Simulation summary

Within DD-PBE0 on HSE06 geometries, Ag in an interstitial position in low quartz (SiO2) (charge +2, spin 1/2, about C2 symmetry, nucleus: Si with 4 O at 1.59 to 1.66 Å, 3.36 Å from the atom with the most spin, mean of 2 alike) is found to have a net spin on the atom (in its Voronoi cell) of 0.000 electrons. Within hybrid DFT (HSE06), B substituting for Hf in monoclinic HfO2 (charge 0, spin 1/2, about C1 symmetry, nucleus: Hf with 7 O at 2.03 to 2.25 Å, 4.22 Å from the atom with the most spin) is found to have a net spin on the atom (in its Voronoi cell) of 0.009 electrons, a net s spin on the atom (in its PAW sphere) of 0.001 electrons, a net p spin on the atom (in its PAW sphere) of 0.003 electrons and a net d spin on the atom (in its PAW sphere) of 0.005 electrons. Within r²SCAN on HSE06 geometries, F in an interstitial position adjacent to a substitutional As atom in Si (charge +1, spin 1/2, about Cs symmetry, nucleus: Si with 1 F at 1.84 Å, 2 Si at 2.32 Å and 1 As at 2.40 Å, with the most spin) (remark: this charge is never the stable one; probably depends on the cell's size) is found to have a net spin on the atom (in its Voronoi cell) of 0.238 electrons. A C self-interstitial in 3C-SiC (#216) (3C polytype, charge +1, spin 1/2, about D2 symmetry, nucleus: Si with 4 C at 1.86 to 1.89 Å, 4.4 Å from the atom with the most spin, mean of 4 alike) was studied in DD-PBE0 on HSE06 geometries, where its net spin on the atom (in its Voronoi cell) equals 0.010 electrons. Within hybrid DFT (HSE06), interstitial Ti in beta-Si3N4 (P63/m) (charge +1, spin 3/2, about S6 symmetry, nucleus: Si with 4 N at 1.73 to 1.74 Å, 5.75 Å from the atom with the most spin, mean of 6 alike) is found to have a net spin on the atom (in its Voronoi cell) of 0.001 electrons.